Simulation summary

r²SCAN predicts that Y3Zn2Ga (P4/mmm) has an electronic DOS in a window of about ±0.2 eV centered on the Fermi energy of 0.751 states/eV per atom, a directionally averaged bare plasma frequency of 3.749 eV, a basal-plane Drude plasma energy ħω_p of 3.842 eV, an intraband plasma energy for polarisation parallel to the c axis of 3.555 eV, a bulk resistivity × MFP, directional mean of 16.13 10⁻¹⁶ Ω m² and a resistivity–mean free path product in the basal plane of 14.83 10⁻¹⁶ Ω m².

r²SCAN predicts that ZnSiAs2 (No. 160) (+1% biaxial strain in the (11-20) plane) has a lowest optical-branch frequency at the BZ center (negative for an imaginary mode) of 68.01 1/cm.

r2SCAN+SOC predicts that Mg4Cu3Ga (No. 123) has a formation enthalpy of -0.08 eV atom⁻¹.

r²SCAN predicts that ZrTiNbAu (No. 35) has an average volume per atom of 18.5 Å^3/atom.

r2SCAN50 predicts that tetragonal zircon BiVO4 (I41/amd) has a computed band gap Eg of 6.64 eV.

GGA-PBEsol gives InAl2BP4 (No. 160) (at 8 GPa) a ΔV/V of -7.674 %.

LDA predicts that BaCuZn2 (No. 166) has an electronic DOS in a window of about ±0.2 eV centered on the Fermi energy of 0.661 states/eV per atom and an average vF of 5.172 10⁵ m/s.

GGA-PBEsol predicts that NaAg2InCl6 (No. 146) has a formation enthalpy of -1.01 eV atom⁻¹.